Q: What does r²SCAN+rVV10 give for Ba2 Bi1 Ga1 O1 (P2₁/m) (calculated at 300 K)?
A: The κL along a in a single 100 nm grain is 1.3 W m-1 K-1, the b-axis κph within one 100 nm crystallite is 2.0 W m-1 K-1 and the grain-interior phonon thermal conductivity parallel to c at 100 nm grain size is 1.1 W m-1 K-1.